First-principles data

With MACE-MPA-0+D3(BJ) (machine-learned potential), we obtain for S substituting for Te (site 5 of 7) in MgCd5ZnTe7 (R3m) (1 in 21) a substitution energy of -0.81 eV.
With PET-OMAD-S (machine-learned potential), we obtain for In substituting for Ge in Cu2ZnGeTe4 (I-4) (1 in 5) a substitution energy of -0.63 eV.
Calculations on Ga substituting for Hg in Mg2CdHgTe4 (P3m1) (1 in 4) with r2SCAN yield a lattice constant a of 4.622 Å, a lattice constant c of 14.95 Å, a mean distance from the doped site to its 4 nearest neighbours of 2.754 Å and a change in volume per atom of -0.127 %.
With MVS, we obtain for the (0001) facet of plutonium trichloride (No. 176) (6.2 Å film) a largest spin moment on one atom of 4.968 μB.
With HSE06, we obtain for the (010) facet of Ag2HgGeS3Te (No. 8) (12.0 Å film) an ionization energy of 6.31 eV.
Calculations on Ni3In (P63/mmc) with MS1 yield a density of states within about 0.4 eV of the Fermi level of 0.633 states/eV per atom, a spin polarisation near the Fermi level of -36.38 % and a largest spin moment on one atom of 0.473 μB.
With r2SCAN, we obtain for the (100) surface of Hf2MoSi2 (P4/mbm) (9.9 Å film) a density of states within about 0.2 eV of the Fermi level of 0.730 states/eV per atom.
With LDA, we obtain for a neutral missing Mg atom in Mg2ScZn9 (No. 12) (36-atom cell, from the pure elements) (remark: doubtful: it includes the strain energy of another functional's geometry) a formation energy of 1.41 eV.
With HSE06, we obtain for the (010) facet of Rb2TiBr4I2 (No. 12) (7.5 Å film) an electron affinity of 4.33 eV.
Calculations on the (110) facet of Sc3TiIr4 (No. 123) (4.4 Å film) with HISS yield a computed band gap of 0.00 eV.
With r2SCAN+D3(BJ), we obtain for In-site Au in beta-indium monoselenide (1 in 16) (remark: doubtful) a substitution energy of 2.22 eV.
Calculations on a neutral In antisite on the Ir site in IrInO4 (No. 13) (24-atom cell, from the pure elements) with PBEsol yield a formation energy of -1.50 eV.